Relaxed structures from a DFT study of these cases:
- Au on Si's site with added H near the interface of HfO2/SiO2 on Si0.75Ge0.25(001) strained to Si
- Au on Si's site near the interface of HfO2/SiO2 on Si0.75Ge0.25(001) strained to Si

They can include metastable forms and reference structures, such as a clean host or a free molecule. Learned potentials proposed many of the starting structures, and made any amorphous part.

A periodic cell (AuGe22H5Hf33O130Si99, charge -1, net moment 1 μB), relaxed in r2SCAN:
290
Lattice="10.8885 0 0 0 10.8885 0 1.0626 -0.3853 38.1647" pbc="T T T"
O 2.828 2.762 0.049
O 8.299 8.129 0.101
Si 4.032 3.86 0.216
Si 9.461 9.267 0.197
Si 1.583 1.745 0.322
Si 1.985 7.055 0.292
Si 4.056 9.383 0.272
Si 7.192 6.978 0.398
Si 7.489 1.797 0.482
Si 9.129 3.566 0.479
Ge 2.814 0.052 1.532
Si 0.229 8.134 1.49
Si 8.498 0.045 1.629
Si 5.66 2.769 1.589
Si 3.053 5.5 1.632
Ge 5.574 8.177 1.623
Ge 8.289 5.385 1.726
Ge 0.055 2.75 1.757
Si 4.282 1.377 2.924
Ge 1.542 4.207 2.994
Si 9.794 6.788 2.953
Si 1.503 9.517 2.959
Ge 7.006 9.609 2.966
Si 6.894 4.08 3.117
Si 4.32 6.8 3.101
Si 9.751 1.287 3.165
Ge 2.921 2.732 4.349
Ge 8.389 8.154 4.343
Si 5.599 0.046 4.36
Si 8.322 2.705 4.412
Si 0.183 5.505 4.427
Si 2.893 8.194 4.357
Si 5.631 5.458 4.5
Si 0.241 10.836 4.46
Si 4.267 9.553 5.741
Si 1.573 1.362 5.786
Si 6.962 1.361 5.753
Si 4.241 4.1 5.785
Si 9.704 4.092 5.758
Si 7.025 6.812 5.803
Si 1.548 6.85 5.751
Si 9.727 9.514 5.773
Ge 8.343 -0.005 7.144
Ge 5.6 2.715 7.145
Si 11.069 2.728 7.122
Si 5.64 8.192 7.117
Si 2.948 0.035 7.15
Ge 2.883 5.479 7.162
Si 8.388 5.463 7.167
Ge 11.053 8.142 7.175
Si 9.734 1.375 8.518
Si 1.491 4.096 8.521
Ge 6.983 4.117 8.549
Si 4.302 6.848 8.512
Si 6.989 9.495 8.538
Ge 1.554 9.568 8.543
Si 4.273 1.357 8.57
Si 9.703 6.789 8.601
Si 5.674 -0.014 9.895
Si 11.027 0.007 9.919
Si 2.897 2.784 9.854
Si 5.588 5.489 9.915
Ge 8.335 2.673 9.959
Si 11.061 5.429 9.96
Ge 2.948 8.174 9.959
Si 8.336 8.162 9.956
Si 1.557 1.386 11.146
Si 4.254 4.104 11.248
Si 6.949 1.295 11.338
Si 9.662 4.108 11.317
Si 1.542 6.799 11.327
Si 6.975 6.793 11.316
Si 4.357 9.564 11.294
Si 9.681 9.539 11.355
H 6.51 3.927 11.907
Ge 2.983 0.131 12.544
Ge 11.056 2.663 12.549
Si 2.993 5.511 12.679
Ge 5.682 8.191 12.747
Si 11.096 8.19 12.711
Si 8.312 0.004 12.789
Au 5.707 2.837 12.784
Ge 8.344 5.486 12.788
Ge 1.592 4.061 13.878
Si 1.653 9.603 13.87
Si 9.754 1.34 14.072
Si 4.347 1.356 14.077
Si 9.774 6.865 14.126
Si 4.255 6.883 14.178
Si 7.042 4.138 14.319
Ge 7.032 9.548 14.341
Si 2.663 2.473 15.23
Si 0.544 0.182 15.294
Si 10.991 5.222 15.26
Si 3.259 8.744 15.338
Si 8.784 3.017 15.39
Si 5.031 10.411 15.401
Si 5.892 5.811 15.498
Si 8.267 7.891 15.647
O 1.547 1.391 15.764
O 9.956 4.081 15.9
O 7.019 6.898 15.985
H 0.901 5.844 16.341
O 3.068 3.305 16.579
O 8.267 2.193 16.721
O 11.197 10.242 16.709
H 5.283 -0.11 16.828
O 2.474 8.624 16.822
O 5.12 5.458 16.905
O 8.931 8.13 17.148
Si 1.291 9.361 17.668
O 6.499 3.567 18.049
Si 2.612 3.385 18.118
Si 7.886 2.738 18.184
O 10.056 5.933 18.165
O 1.09 3.984 18.27
Si 5.328 4.662 18.275
Si 9.809 7.523 18.367
O 11.24 8.273 18.424
O 9.232 3.502 18.725
O 2.703 1.912 18.76
O 3.848 4.214 18.804
Si 10.524 4.514 18.811
O 1.993 10.266 18.824
O 7.459 1.533 19.157
O 5.959 5.573 19.468
Si 2.08 0.753 19.668
O 9.017 7.737 19.808
O 0.574 1.265 20.041
O 6.676 10.081 20.15
Si 7.541 0.557 20.42
O 10.748 4.778 20.391
O 9.134 0.253 20.616
O 2.93 0.566 21.034
Si 6.385 5.182 20.974
Si 10.405 1.03 21.209
O 7.83 4.537 21.275
Si 9.2 7.987 21.396
Hf 6.003 8.795 21.458
O 5.284 4.147 21.606
O 6.373 6.654 21.685
O 7.083 1.212 21.819
O 3.251 5.753 21.826
O 10.355 8.96 21.777
Hf 9.73 4.466 21.975
O 10.045 2.416 22.058
O 4.153 8.227 22.061
O 7.85 8.56 22.218
O 2.844 3.138 22.327
Si 3.885 4.358 22.349
O 9.333 6.581 22.261
O 1.551 7.697 22.312
O 11.068 0.284 22.493
Si 3.013 7.18 22.532
O 5.403 10.264 22.734
Hf 3.143 1.028 22.935
O 11.292 4.81 23.312
Hf 0.697 9.234 23.29
Hf 7.579 6.621 23.49
O 2.592 9.952 23.454
Hf 6.579 0.84 23.694
O 4.899 1.945 23.74
O 1.596 1.809 23.903
O 3.838 4.59 24.01
O 6.467 4.994 23.985
Hf 10.437 1.538 24.106
O 8.859 4.858 24.121
O 8.411 1.974 24.169
O 3.342 7.196 24.209
O 5.879 7.6 24.216
Hf 1.845 3.822 24.334
Hf 4.444 9.181 24.28
O 11.461 7.825 24.823
Hf 10.426 6.03 24.888
O 8.723 7.446 24.949
O 10.631 10.598 24.889
Hf 5.037 5.911 25.145
O 6.221 10.135 25.052
O 3.718 0.327 25.226
Hf 7.506 3.598 25.17
O 10.997 3.063 25.418
O 1.374 5.473 25.63
O 6.579 1.661 25.705
Hf 4.539 2.187 25.874
O 2.716 3.004 26.062
O 5.587 4 26.095
Hf 2.154 7.309 26.168
O 3.713 8.762 26.188
O 6.695 6.261 26.487
O 3.755 6.011 26.668
O 8.601 9.76 26.682
O 9.785 5.987 26.766
Hf 6.817 -0.254 26.913
Hf 8.293 7.575 26.94
Hf 10.52 10.411 26.942
O 1.453 0.764 27.005
O 1.277 9.11 27.027
O 7.994 3.746 27.066
Hf 3.019 10.464 27.061
O 9.921 1.442 27.192
Hf 0.935 2.703 27.311
O 4.69 0.882 27.513
O 6.487 8.808 27.713
Hf 6.504 4.902 28.049
O 1.943 6.895 28.23
O 9.967 7.934 28.179
O 7.263 1.121 28.35
O 10.386 3.902 28.357
Hf 8.873 2.485 28.534
O 2.233 3.78 28.475
O 4.897 3.66 28.615
Hf 3.374 5.459 28.65
O 8.018 6.158 28.706
Hf 9.95 5.842 28.905
O 5.218 6.377 29.005
O 2.766 9.71 29.026
O 10.614 10.323 29.027
Hf 0.827 8.499 29.134
Hf 5.591 1.869 29.358
O 0.916 1.854 29.5
Hf 5.755 8.316 29.541
O 7.292 3.455 29.558
O 5.406 10.475 29.818
O 3.72 1.496 30.047
O 11.064 6.921 30.267
O 9.272 1.87 30.428
Hf 2.347 2.956 30.353
O 2.896 5.098 30.535
O 7.371 8.186 30.517
Hf 10.891 0.476 30.738
Hf 3.603 10.352 30.677
O 9.526 4.655 30.884
O 4.393 8.458 31.041
O 0.903 9.347 31.042
O 5.838 2.494 31.389
Hf 7.918 3.23 31.549
O 1.936 0.841 31.749
O 1.04 3.672 31.802
Si 10.562 4.488 32.105
Si 7.697 8.385 32.086
O 3.486 3.362 32.223
O 7.057 4.917 32.214
O 9.158 7.823 32.349
Hf 11.151 7.853 32.297
O 9.867 0.078 32.426
O 2.378 7.197 32.409
O 7.45 9.934 32.454
Hf 2.498 5.168 32.612
Si 4.818 2.585 32.664
O 7.788 1.686 32.77
O 11.219 5.796 32.773
O 6.484 7.575 32.901
O 3.196 9.82 32.851
O 4.25 1.097 33.024
Si 8.392 0.228 33.069
Si 2.734 0.459 33.14
O 4.707 5.927 33.084
Hf 4.037 7.934 33.114
O 9.733 3.571 33.197
Si 6.357 5.921 33.234
O 5.427 3.305 33.994
O 11.176 8.711 34.081
O 1.904 0.765 34.452
O 2.424 5.173 34.57
O 7.166 5.819 34.644
O 8.24 0.044 34.689
Si 9.956 3.417 34.864
O 3.397 7.585 34.964
O 11.486 2.869 35.187
O 8.762 2.487 35.391
O 9.617 4.897 35.398
O 9.238 7.452 35.375
O 3.466 2.527 35.455
Si 5.094 2.783 35.524
Si 10.735 8.123 35.513
O 6.17 1.546 35.649
Si 1.935 1.948 35.575
Si 8.469 6.044 35.606
Si 2.418 6.424 35.596
Si 7.783 1.219 35.703
O 11.797 6.954 35.857
O 5.426 3.781 36.767
O 10.798 9.196 36.757
O 1.837 1.258 37.032
O 2.822 5.849 37.06
O 7.853 5.967 37.102
O 8.112 0.752 37.2
H 5.768 9.568 37.225
H 10.682 3.608 37.319
O 4.006 7.898 37.953

A periodic cell (AuGe22H5Hf33O130Si99), relaxed in r2SCAN:
290
Lattice="10.8885 0 0 0 10.8885 0 1.0626 -0.3853 38.1647" pbc="T T T"
O 2.837 2.767 0.072
O 8.308 8.136 0.122
Si 4.043 3.865 0.214
Si 9.472 9.273 0.193
Si 1.59 1.75 0.321
Si 1.996 7.059 0.287
Si 4.068 9.39 0.272
Si 7.203 6.981 0.396
Si 7.499 1.804 0.477
Si 9.141 3.574 0.478
Ge 2.825 0.058 1.534
Si 0.24 8.14 1.488
Si 8.51 0.053 1.625
Si 5.672 2.776 1.592
Si 3.066 5.507 1.63
Ge 5.586 8.181 1.623
Ge 8.301 5.39 1.73
Ge 0.064 2.756 1.759
Si 4.292 1.381 2.925
Ge 1.555 4.213 2.989
Si 9.808 6.794 2.953
Si 1.513 9.522 2.957
Ge 7.016 9.618 2.959
Si 6.906 4.089 3.12
Si 4.331 6.806 3.1
Si 9.758 1.295 3.164
Ge 2.928 2.737 4.35
Ge 8.401 8.166 4.339
Si 5.611 0.049 4.361
Si 8.335 2.714 4.414
Si 0.2 5.512 4.426
Si 2.903 8.198 4.355
Si 5.644 5.469 4.502
Si 0.249 10.841 4.457
Si 6.975 1.368 5.749
Si 4.276 9.552 5.74
Si 1.576 1.365 5.785
Si 4.253 4.106 5.779
Si 9.723 4.101 5.757
Si 7.04 6.827 5.801
Si 1.564 6.856 5.752
Si 9.738 9.522 5.773
Si 2.948 0.031 7.143
Ge 8.355 0.009 7.147
Ge 5.61 2.719 7.141
Si 11.079 2.734 7.133
Si 5.651 8.198 7.126
Ge 2.902 5.482 7.165
Si 8.412 5.48 7.157
Ge 11.065 8.148 7.176
Si 4.273 1.356 8.55
Si 9.739 1.382 8.533
Si 1.512 4.101 8.523
Ge 7.004 4.132 8.522
Si 4.32 6.844 8.522
Si 7.004 9.511 8.537
Ge 1.56 9.569 8.549
Si 9.72 6.799 8.604
Si 5.66 -0.007 9.891
Si 11.04 0.019 9.935
Si 2.918 2.776 9.855
Si 5.637 5.49 9.925
Ge 8.332 2.71 9.97
Si 11.084 5.432 9.96
Ge 2.963 8.171 9.966
Si 8.349 8.182 9.954
Si 1.58 1.388 11.163
Si 4.337 4.056 11.22
Si 6.908 1.345 11.314
Si 9.689 4.122 11.324
Si 1.577 6.779 11.33
Si 7.003 6.818 11.323
Si 4.364 9.561 11.303
Si 9.673 9.564 11.357
Ge 2.991 0.115 12.565
Ge 11.063 2.656 12.554
H 6.671 4.07 12.615
Si 3.042 5.447 12.697
Si 11.119 8.201 12.717
Si 8.257 0.034 12.82
Ge 8.429 5.566 12.784
Ge 5.684 8.191 12.758
Au 5.643 2.755 12.894
Ge 1.598 4.041 13.893
Si 1.663 9.6 13.889
Si 9.761 1.319 14.065
Si 4.315 1.27 14.171
Si 4.243 6.879 14.175
Si 9.825 6.905 14.164
Si 7.094 4.2 14.292
Ge 7.01 9.54 14.371
Si 0.529 0.158 15.318
Si 2.632 2.449 15.274
Si 11.009 5.222 15.275
Si 8.8 2.99 15.373
Si 3.233 8.705 15.376
Si 5.874 5.829 15.495
Si 5.011 10.343 15.488
Si 8.277 7.894 15.672
O 1.489 1.394 15.798
O 9.932 4.093 15.861
O 7.046 6.865 15.967
H 0.914 5.812 16.373
O 3.05 3.296 16.598
O 8.236 2.206 16.693
O 11.173 10.203 16.712
O 2.435 8.578 16.84
O 5.125 5.439 16.89
H 5.275 10.698 16.913
O 8.918 8.128 17.17
Si 1.269 9.341 17.696
O 6.49 3.562 18.032
Si 2.599 3.385 18.146
Si 7.874 2.731 18.181
O 10.04 5.924 18.161
O 1.078 3.986 18.274
Si 5.327 4.659 18.282
Si 9.788 7.51 18.398
O 11.218 8.262 18.453
O 9.229 3.489 18.695
O 2.696 1.912 18.778
O 3.841 4.224 18.801
Si 10.51 4.51 18.828
O 1.986 10.27 18.812
O 7.448 1.518 19.138
O 5.964 5.572 19.46
Si 2.071 0.747 19.685
O 8.989 7.722 19.821
O 0.562 1.252 20.043
O 6.662 10.075 20.146
Si 7.527 0.551 20.418
O 10.727 4.774 20.399
O 9.121 0.254 20.606
O 2.921 0.549 21.041
Si 6.386 5.184 20.976
Si 10.39 1.025 21.215
O 7.828 4.528 21.256
Si 9.188 7.986 21.411
Hf 5.995 8.798 21.472
O 5.279 4.152 21.598
O 6.379 6.657 21.68
O 7.067 1.213 21.81
O 3.244 5.749 21.825
O 10.357 8.953 21.76
Hf 9.715 4.46 21.997
O 4.146 8.221 22.048
O 10.035 2.414 22.054
O 7.846 8.569 22.232
O 2.847 3.13 22.323
O 9.32 6.579 22.267
O 1.545 7.692 22.311
Si 3.882 4.355 22.35
O 11.045 0.276 22.498
Si 3.007 7.177 22.532
O 5.387 10.27 22.738
Hf 3.143 1.023 22.948
O 11.288 4.807 23.313
Hf 0.69 9.227 23.29
Hf 7.572 6.628 23.505
O 2.581 9.945 23.455
Hf 6.574 0.841 23.696
O 4.897 1.948 23.745
O 1.588 1.805 23.897
O 3.833 4.589 24.009
O 6.462 4.996 23.982
Hf 10.431 1.531 24.116
O 8.854 4.854 24.119
O 8.405 1.973 24.165
O 3.338 7.196 24.208
O 5.871 7.604 24.212
Hf 1.841 3.818 24.337
Hf 4.434 9.183 24.288
O 11.457 7.82 24.822
Hf 10.422 6.025 24.895
O 10.629 10.593 24.893
O 8.723 7.445 24.956
Hf 5.03 5.91 25.146
O 6.215 10.136 25.052
O 3.711 0.326 25.22
Hf 7.498 3.596 25.173
O 10.994 3.061 25.419
O 1.372 5.47 25.631
O 6.576 1.66 25.706
Hf 4.536 2.187 25.88
O 2.711 3 26.061
O 5.581 3.999 26.093
Hf 2.149 7.306 26.17
O 3.709 8.761 26.191
O 6.693 6.258 26.484
O 3.751 6.011 26.669
O 8.596 9.758 26.685
O 9.783 5.983 26.771
Hf 6.812 -0.257 26.916
Hf 8.289 7.575 26.947
Hf 10.514 10.409 26.948
O 1.448 0.763 27.007
O 1.272 9.108 27.028
O 7.989 3.744 27.066
Hf 3.013 10.462 27.063
O 9.917 1.441 27.192
Hf 0.931 2.703 27.316
O 4.685 0.878 27.512
O 6.486 8.802 27.715
Hf 6.501 4.902 28.051
O 1.937 6.892 28.231
O 9.964 7.932 28.182
O 7.259 1.119 28.351
O 10.382 3.9 28.36
Hf 8.869 2.482 28.535
O 2.232 3.778 28.478
O 4.895 3.655 28.613
Hf 3.37 5.458 28.651
O 8.015 6.158 28.709
Hf 9.947 5.84 28.909
O 5.215 6.374 29.006
O 2.762 9.707 29.025
O 10.611 10.321 29.032
Hf 0.825 8.498 29.135
Hf 5.589 1.867 29.36
O 0.915 1.853 29.504
Hf 5.755 8.314 29.545
O 7.289 3.455 29.56
O 5.401 10.469 29.817
O 3.72 1.493 30.052
O 11.061 6.922 30.272
O 9.269 1.868 30.431
Hf 2.347 2.954 30.356
O 2.896 5.098 30.538
O 7.372 8.188 30.521
Hf 10.89 0.476 30.741
Hf 3.598 10.348 30.676
O 9.526 4.654 30.89
O 4.392 8.454 31.044
O 0.908 9.347 31.044
O 5.84 2.49 31.393
Hf 7.918 3.229 31.549
O 1.937 0.842 31.756
O 1.042 3.673 31.806
Si 10.564 4.489 32.108
Si 7.698 8.389 32.09
O 3.488 3.364 32.227
O 7.061 4.915 32.222
Hf 11.151 7.853 32.294
O 9.869 0.078 32.431
O 2.379 7.197 32.414
O 9.159 7.827 32.359
O 7.449 9.937 32.461
Hf 2.5 5.169 32.612
Si 4.82 2.585 32.666
O 7.792 1.69 32.783
O 11.22 5.798 32.778
O 6.486 7.576 32.906
O 3.2 9.822 32.855
O 4.251 1.101 33.038
Si 8.394 0.23 33.072
Si 2.737 0.46 33.143
O 4.71 5.927 33.091
Hf 4.041 7.936 33.112
O 9.739 3.571 33.205
Si 6.359 5.923 33.237
O 5.43 3.307 33.997
O 11.186 8.709 34.084
O 1.911 0.766 34.46
O 2.423 5.173 34.575
O 8.246 0.046 34.696
O 7.17 5.823 34.651
Si 9.962 3.419 34.866
O 3.401 7.588 34.97
O 11.49 2.871 35.202
O 8.77 2.491 35.406
O 9.623 4.898 35.408
O 9.245 7.455 35.389
O 3.472 2.53 35.474
Si 5.099 2.785 35.523
Si 10.744 8.123 35.513
Si 1.94 1.95 35.577
Si 8.475 6.045 35.605
Si 2.423 6.426 35.593
Si 7.788 1.222 35.703
O 6.176 1.55 35.66
O 11.805 6.958 35.877
O 5.433 3.783 36.772
O 10.803 9.2 36.76
O 1.844 1.262 37.041
O 2.833 5.852 37.062
O 7.863 5.969 37.108
O 8.114 0.756 37.206
H 5.785 9.576 37.231
H 10.703 3.63 37.327
O 4.016 7.907 37.962

A periodic cell (AuGe22H5Hf33O130Si99), relaxed in r2SCAN:
290
Lattice="10.8885 0 0 0 10.8885 0 1.0626 -0.3853 38.1647" pbc="T T T"
O 2.828 2.772 0.069
O 8.295 8.14 0.118
Si 4.034 3.87 0.209
Si 9.462 9.274 0.188
Si 1.581 1.754 0.316
Si 1.984 7.06 0.282
Si 4.055 9.393 0.267
Si 7.191 6.984 0.39
Si 7.489 1.804 0.473
Si 9.129 3.575 0.474
Ge 2.812 0.061 1.529
Si 0.228 8.141 1.483
Si 8.5 0.054 1.622
Si 5.661 2.78 1.585
Si 3.054 5.509 1.627
Ge 5.572 8.183 1.616
Ge 8.286 5.392 1.722
Ge 0.052 2.757 1.754
Si 4.276 1.389 2.916
Si 9.791 6.796 2.944
Ge 1.539 4.217 2.984
Si 1.5 9.524 2.952
Ge 7.002 9.62 2.953
Si 6.895 4.088 3.115
Si 4.319 6.808 3.094
Si 9.749 1.295 3.161
Si 5.598 0.061 4.347
Ge 2.909 2.738 4.346
Si 2.891 8.201 4.348
Ge 8.386 8.165 4.332
Si 8.326 2.715 4.411
Si 0.179 5.514 4.418
Si 5.629 5.466 4.495
Si 0.237 10.841 4.455
Si 6.963 1.369 5.744
Si 1.543 6.858 5.739
Si 4.262 9.57 5.722
Si 1.558 1.368 5.788
Si 4.236 4.104 5.772
Si 9.71 4.102 5.758
Si 7.026 6.823 5.792
Si 9.723 9.519 5.766
Si 2.938 0.037 7.141
Ge 8.341 0.004 7.142
Ge 5.598 2.72 7.134
Si 11.059 2.733 7.143
Ge 2.874 5.479 7.148
Si 5.639 8.216 7.092
Si 8.394 5.477 7.157
Ge 11.049 8.147 7.17
Si 9.704 1.382 8.54
Si 1.505 4.096 8.53
Ge 6.979 4.132 8.526
Si 4.277 6.888 8.462
Si 6.997 9.494 8.527
Ge 1.537 9.58 8.539
Si 4.278 1.349 8.55
Si 9.711 6.791 8.6
Si 5.605 5.571 9.847
Si 5.653 -0.038 9.886
Si 11.027 0.028 9.931
Si 2.927 2.769 9.857
Ge 8.28 2.69 9.992
Si 11.057 5.414 9.963
Ge 2.928 8.17 9.95
Si 8.348 8.174 9.953
Si 1.575 1.388 11.164
Si 4.298 4.177 11.175
Si 9.655 4.098 11.324
Si 1.549 6.773 11.321
Si 6.984 6.811 11.307
Si 4.347 9.536 11.29
Si 6.892 1.267 11.35
Si 9.682 9.552 11.355
H 5.999 4.076 11.788
Ge 2.977 0.092 12.553
Ge 11.055 2.654 12.555
Si 3.027 5.495 12.709
Si 11.088 8.165 12.718
Si 8.293 0.011 12.828
Au 5.658 2.804 12.832
Ge 8.317 5.465 12.775
Ge 5.684 8.187 12.752
Ge 1.594 4.052 13.877
Si 1.648 9.569 13.88
Si 4.364 1.269 14.096
Si 9.763 1.335 14.088
Si 9.752 6.839 14.116
Si 4.271 6.88 14.194
Si 7.024 4.135 14.324
Ge 7.035 9.526 14.359
Si 2.683 2.474 15.231
Si 0.555 0.159 15.304
Si 10.987 5.216 15.262
Si 8.773 3.004 15.4
Si 3.249 8.717 15.362
Si 5.032 10.36 15.448
Si 5.898 5.808 15.527
O 1.593 1.355 15.723
Si 8.278 7.873 15.668
O 9.948 4.073 15.877
O 7.023 6.894 16.006
H 0.892 5.848 16.338
O 3.075 3.291 16.58
O 8.259 2.181 16.721
O 11.214 10.237 16.72
O 2.469 8.601 16.834
H 5.285 -0.134 16.864
O 5.112 5.452 16.914
O 8.956 8.122 17.146
Si 1.297 9.351 17.695
O 6.505 3.57 18.026
Si 2.612 3.372 18.128
Si 7.884 2.732 18.194
O 10.064 5.921 18.16
O 1.092 3.976 18.256
Si 5.331 4.654 18.29
Si 9.816 7.509 18.385
O 11.245 8.261 18.434
O 2.7 1.893 18.748
O 9.239 3.492 18.707
O 3.85 4.2 18.804
Si 10.528 4.505 18.823
O 2.007 10.256 18.834
O 7.442 1.534 19.162
O 5.965 5.564 19.471
Si 2.088 0.746 19.686
O 9.014 7.726 19.808
O 0.581 1.255 20.044
O 6.675 10.076 20.149
Si 7.54 0.551 20.426
O 10.754 4.766 20.394
O 9.137 0.258 20.596
O 2.944 0.564 21.04
Si 6.396 5.18 20.984
Si 10.404 1.027 21.211
O 7.841 4.528 21.26
Si 9.204 7.986 21.4
Hf 6.006 8.798 21.473
O 5.292 4.146 21.608
O 6.388 6.656 21.683
O 7.091 1.204 21.824
O 3.259 5.749 21.825
O 10.37 8.954 21.755
Hf 9.733 4.462 21.989
O 4.156 8.223 22.046
O 10.046 2.414 22.053
O 7.861 8.566 22.222
O 2.855 3.133 22.329
O 9.334 6.578 22.257
O 1.556 7.691 22.309
Si 3.893 4.356 22.355
O 11.056 0.277 22.495
Si 3.019 7.177 22.53
O 5.399 10.27 22.74
Hf 3.155 1.026 22.951
O 11.299 4.809 23.311
Hf 0.701 9.228 23.287
Hf 7.586 6.628 23.499
O 2.592 9.947 23.452
Hf 6.584 0.839 23.705
O 4.908 1.95 23.747
O 1.597 1.805 23.899
O 3.843 4.591 24.013
O 6.474 4.999 23.982
Hf 10.44 1.532 24.113
O 8.865 4.856 24.116
O 8.415 1.975 24.169
O 3.349 7.197 24.206
O 5.883 7.606 24.208
Hf 1.85 3.819 24.337
Hf 4.443 9.183 24.287
O 11.467 7.82 24.82
Hf 10.433 6.026 24.894
O 10.636 10.593 24.89
O 8.733 7.447 24.952
Hf 5.042 5.914 25.144
O 6.222 10.135 25.056
O 3.72 0.329 25.218
Hf 7.509 3.598 25.171
O 11.001 3.063 25.417
O 1.381 5.471 25.631
O 6.586 1.661 25.711
Hf 4.545 2.191 25.882
O 2.72 3.001 26.062
O 5.592 4.002 26.091
Hf 2.158 7.308 26.169
O 3.717 8.763 26.19
O 6.701 6.261 26.483
O 3.761 6.013 26.667
O 8.603 9.759 26.684
O 9.79 5.984 26.769
Hf 6.819 -0.257 26.92
Hf 8.297 7.576 26.944
Hf 10.522 10.41 26.944
O 1.454 0.764 27.005
O 1.28 9.109 27.026
O 7.998 3.747 27.065
Hf 3.02 10.464 27.06
O 9.923 1.442 27.19
Hf 0.937 2.703 27.313
O 4.692 0.878 27.512
O 6.493 8.802 27.715
Hf 6.508 4.903 28.048
O 1.945 6.893 28.229
O 9.971 7.933 28.18
O 7.266 1.119 28.353
O 10.389 3.901 28.359
Hf 8.875 2.483 28.533
O 2.237 3.778 28.476
O 4.901 3.655 28.608
Hf 3.376 5.458 28.648
O 8.021 6.159 28.706
Hf 9.953 5.841 28.907
O 5.221 6.373 29.006
O 2.767 9.709 29.023
O 10.616 10.322 29.028
Hf 0.831 8.499 29.133
Hf 5.594 1.868 29.357
O 0.919 1.853 29.501
Hf 5.759 8.313 29.542
O 7.293 3.455 29.558
O 5.406 10.47 29.815
O 3.724 1.494 30.05
O 11.066 6.923 30.27
O 9.274 1.87 30.43
Hf 2.35 2.954 30.353
O 2.9 5.099 30.535
O 7.376 8.187 30.519
Hf 10.893 0.476 30.738
Hf 3.603 10.35 30.673
O 9.528 4.656 30.887
O 4.395 8.455 31.042
O 0.911 9.348 31.041
O 5.842 2.492 31.39
Hf 7.921 3.23 31.546
O 1.939 0.843 31.752
O 1.044 3.675 31.803
Si 10.565 4.491 32.105
Si 7.7 8.389 32.088
O 3.489 3.364 32.225
O 7.061 4.916 32.216
Hf 11.153 7.854 32.291
O 9.87 0.078 32.428
O 2.38 7.199 32.411
O 9.16 7.827 32.357
O 7.45 9.937 32.457
Hf 2.501 5.17 32.607
Si 4.822 2.587 32.663
O 7.794 1.691 32.779
O 11.222 5.799 32.776
O 6.486 7.577 32.903
O 3.203 9.823 32.853
O 4.253 1.102 33.036
Si 8.396 0.23 33.068
Si 2.739 0.461 33.14
O 4.709 5.928 33.086
Hf 4.042 7.937 33.109
O 9.739 3.572 33.2
Si 6.359 5.923 33.231
O 5.429 3.309 33.994
O 11.185 8.71 34.081
O 1.91 0.767 34.455
O 2.423 5.173 34.571
O 7.169 5.821 34.645
O 8.245 0.046 34.692
Si 9.96 3.42 34.862
O 3.401 7.588 34.967
O 11.488 2.872 35.197
O 8.769 2.491 35.403
O 9.621 4.899 35.406
O 9.243 7.455 35.385
O 3.47 2.531 35.47
Si 5.096 2.787 35.519
Si 10.742 8.124 35.508
Si 1.937 1.952 35.571
Si 8.472 6.046 35.6
Si 2.422 6.426 35.588
Si 7.786 1.223 35.697
O 6.174 1.553 35.657
O 11.803 6.959 35.872
O 5.427 3.786 36.768
O 10.797 9.2 36.757
O 1.838 1.264 37.035
O 2.828 5.851 37.059
O 7.855 5.971 37.101
O 8.109 0.756 37.201
H 5.77 9.581 37.225
H 10.694 3.629 37.324
O 4.002 7.91 37.959
